{"compound": "hydroxylated α-cristobalite SiO2(101) (single silanols, 4.9 OH/nm²)", "system": "band of the Mo-N stretch of N bonded to two C and Mo (3 modes per cell) at the reacting site before the step O-Mo(NMe2)3* → O-MoH(NMe2)2* + MeN=CH2 (earlier: Mo(NMe2)4 binds at O-H and loses NMe2 as HNMe2), A_cell = 1.6 nm²", "method": "r2SCAN+rVV10", "remark": "not checked against measurements; less sure, as it couples to atoms that were held", "surface-normal component of the infrared intensity per cell [km/mol]": 12}